{"compound": "La2MoFeSn2", "space_group": "P-4m2", "method": "GGA-PBE", "DOS within ~0.2 eV of EF [states/eV per atom]": 1.349, "near-EF spin polarization [%]": -34.24, "maximum local spin moment [Bohr magnetons]": 2.233}